Formula & Symmetry & System & Theory & Surface energy per unit area [J/m²] \\
\hline
BaCd$_{11}$(312) surface & #141 & - & r²SCAN & 0.72 \\
Ti$_6$N(11$\bar{2}$3) surface & #148 & - & r²SCAN & 2.35 \\
Hf$_6$Zr$_3$N(10$\bar{1}$0) surface & #193 & - & r²SCAN & 1.91 \\
SrNi$_2$Ge$_2$(103) surface & #139 & no spin & r²SCAN & 0.90 \\